Pd_1 on Cu(110); transition-state theory on r²SCAN+rVV10 (remark: this method missed its lab check on barriers); rate constant k_hop(25 °C) per path, second easiest direction: 2.9e-16 s⁻¹; rate constant k_hop(100 °C) per path, second easiest direction: 1.2e-10 s⁻¹; rate constant k_hop(250 °C) per path, second easiest direction: 0.00032 s⁻¹; rate constant k_hop(400 °C) per path, second easiest direction: 1.1 s⁻¹
a single In adatom on bare anatase TiO2(101); transition-state theory on PBEsol with r²SCAN+rVV10's prefactor (remark: the same calculation in r2SCAN+rVV10 missed its lab check on barriers); rate constant k_hop(25 °C) per path, second easiest direction: 0.0046 s⁻¹; rate constant k_hop(100 °C) per path, second easiest direction: 4.4 s⁻¹; rate constant k_hop(250 °C) per path, second easiest direction: 11000 s⁻¹; rate constant k_hop(400 °C) per path, second easiest direction: 800000 s⁻¹